Calculated properties

| Compound | Symmetry | Method | Remark | Result |
|---|---|---|---|---|
| orthorhombic Ba2 Ca1 Te3 | Fddd | HSE | - | calculated minimum direct band gap 2.21 eV; calculated energy gap including spin-orbit interaction 1.92 eV; calculated Eg^dir (with SOC) 1.92 eV |
| rhombohedral Ge1 In3 Na3 O8 | R-3m | HSE | - | calculated minimum direct band gap 3.76 eV; calculated energy gap including spin-orbit interaction 3.76 eV |
| tetragonal F6 Mn1 Na1 Rb2 | I4/mmm | HSE | - | calculated minimum direct band gap 3.58 eV |
| monoclinic Ce1 Mg4 N4 | C2/m | HSE | - | calculated minimum direct band gap 2.60 eV; calculated energy gap including spin-orbit interaction 2.23 eV |
| monoclinic Cr1 Hf1 Li1 Se4 | P2/m | HSE | - | calculated minimum direct band gap 1.49 eV; calculated energy gap including spin-orbit interaction 1.28 eV |
| triclinic In1 O10 U3 | P-1 | HSE | - | calculated minimum direct band gap 2.74 eV |
| tetragonal F1 Ho4 Na5 O16 Si4 | I-4 | HSE | 4f levels left out | calculated minimum direct band gap 6.75 eV |
| tetragonal Br2 Hf1 I4 Rb2 | I4/mmm | HSE | - | calculated minimum direct band gap 3.06 eV; calculated energy gap including spin-orbit interaction 2.89 eV; calculated Eg^dir (with SOC) 2.89 eV |
| hexagonal Na3P | P63/mmc | HSE | - | calculated minimum direct band gap 1.10 eV; calculated energy gap including spin-orbit interaction 1.09 eV |
| trigonal Ag1 I2 Li1 | P3m1 | HSE | - | calculated minimum direct band gap 3.35 eV; calculated energy gap including spin-orbit interaction 3.07 eV; calculated Eg^dir (with SOC) 3.07 eV |
| hexagonal I1 Na1 O3 | P63 | r²SCAN | - | calculated minimum direct band gap 4.65 eV; calculated energy gap including spin-orbit interaction 4.43 eV |
| LiCr2AsO6 | R3 | r²SCAN+U | - | calculated minimum direct band gap 2.80 eV |
| cubic Ag1 F6 Rb2 Rh1 | Fm-3m | HSE | - | calculated minimum direct band gap 3.85 eV; calculated energy gap including spin-orbit interaction 3.65 eV; calculated Eg^dir (with SOC) 3.73 eV |
| monoclinic Br2 K8 O3 | C2/m | HSE | - | calculated minimum direct band gap 2.12 eV; calculated energy gap including spin-orbit interaction 2.09 eV |
| hexagonal Al1 Eu3 Na3 P4 | P63mc | HSE | - | calculated minimum direct band gap 0.88 eV |
| trigonal Cs1 Mo2 O8 Tm1 | P-3m1 | HSE | 4f levels left out | calculated minimum direct band gap 5.56 eV |